Calculated properties

| compound | space group | system | functional | remark | result |
|---|---|---|---|---|---|
| NaZn(SO4)F | C2/c | (130) surface, ending in 2 O over OF, from the bulk band edges | r²SCAN | - | ionization potential 7.69 eV |
| zincblende GaSb | - | Cuᵢ diffusion, singly positive | HSE06 | - | migration barrier (in all three dimensions) 0.13 eV |
| NaBr·2H2O | P21/c | - | HSE06 | - | computed layer band gap 5.10 eV |
| marcasite-type RuP₂ | - | (110) slab, outermost layer P, subsurface P and 2 Ru | r²SCAN | - | outer atoms move out from slab middle (P) -0.59 Å |
| K₆Na₃GaSb₄ | P6₃/mmc | magnesium on the sodium site (Mg_Na), Δμ at the growth limit of lowest defect ΔHf | r2SCAN+rVV10 with HSE06 band edges | further charges may be stable | formation energy with Fermi level in mid gap 0.54 eV |
| C₁₄H₉F₃N₃ | P1̄ | - | r2SCAN+rVV10 | - | formation energy -0.17 eV per atom |
| Rb₂Nb₆VCl₁₈ | R3̄ | (011̄2) slab, outermost layer Rb, subsurface Cl, from the bulk band edges | r2SCAN+U | - | electron affinity 3.29 eV |
| SrVO₂(SeO₃)F | Pbca | vacancy on the strontium sublattice (v_Sr), Δμ at the growth limit of lowest defect ΔHf | r2SCAN with HSE06 band edges | - | formation energy with Fermi level at valence band top (charge +1) 2.56 eV; formation energy with Fermi level at valence band top (charge 0) 3.53 eV; formation energy with Fermi level at valence band top (charge -1) 5.15 eV; formation energy with Fermi level at valence band top (charge -2) 6.93 eV |